- tetragonal bismuthyl bromide (P4/nmm, no. 129): r2SCAN+rVV10 largest principal value of the lattice thermal conductivity tensor at 300 K from r²SCAN with van der Waals interactions 4.88 W/(m K)
- HfPd15Sn4(113) (P4/mmm, no. 123): r2SCAN+rVV10 surface energy per unit area 1.86 J/m2
- Ba3MoN3 (P63/m): DFT-HSE06 calculated band gap 0.00 eV
- Y4BSe3 (Cmmm, no. 65): DFT-r2SCAN D_calc 5.42 g/cm3, decomposition energy ΔEd (compound minus competing phases) 12 meV atom⁻¹, energy of cohesion 5.49 eV per atom, density of states at the Fermi energy 0.25 per eV per atom